derived from Berry phases for the Born charges (r²SCAN+U) gives Ca3Ti5O12 (calcium titanium oxide) [R-3c] a largest principal Born effective charge of Ti of 5.29 e.
derived from Berry phases for the Born charges (r²SCAN+U) predicts that manganese(II) titanate-I has a largest principal Born effective charge of Ti of 5.72 e.